Computed values

Si4O5N2 in the amorphous state, reaction Si-O + HCl → Si-Cl + H-O of one molecule with one Si-O bond, product state for one representative 1.64 Å bond, attacked Si coordinated to 3 O and 1 N, leaving O coordinated to 2 Si at 117° to that bond / r2SCAN+rVV10 (remark: a learned potential made the glass) / distance from the attacked Si to the leaving O 2.93 Å / distance from the attacked Si to the molecule's Cl 2.06 Å / distance from the molecule's Cl to the transferred H 2.16 Å / distance from the leaving O to the transferred H 0.97 Å